DFT results

monoclinic Ba2BiSbO6 [C2/m] was studied in DFT-LDA (remark: doubtful: it includes the strain energy of another functional's geometry), where its E_mix (ref. BaBiO3 and BaSbO3, both P-1) equals -107.8 meV atom⁻¹.